## Hf3CoBi (space group P21/m)
GGA-PBEsol results
N(E) within ~0.2 eV of EF: 0.780 states/eV per atom

## Cu2Zn3Ga3 (space group R32), fixed Ag2Zn3Ga3 cell
GGA-PBEsol results
N(E) within ~0.2 eV of EF: 0.232 states/eV per atom